When Sr<sub>3</sub>Ca<sub>3</sub>GeS<sub>8</sub> (R-3m) is calculated with PBEsol, the E<sub>f</sub> is -1.77 eV/atom.
We ran r2SCAN on TiNi<sub>2</sub> (Fd-3m) and found that its E<sub>f</sub> is -0.35 eV/atom.